With r2SCAN meta-GGA, we obtain for Al on Ga's site next to interstitial Be in wurtzite GaN (P63mc) (charge +2, Cs symmetry, local vibrational mode: the 9th highest of 10 found about its light atoms, in a phonon gap) (remark: further local modes may be missing) a squared amplitude of the normalized mass-weighted eigenvector on a Ga atom 2.59 Å from the defect Be of 0.03, a fraction of the mode's kinetic energy on one N atom 1.68 Å from the defect Be atom of 0.03 and a kinetic energy fraction of the mode localized on the smaller contributor of the 2 Ga neighbors at 2.26 Å from the defect Be of 0.02.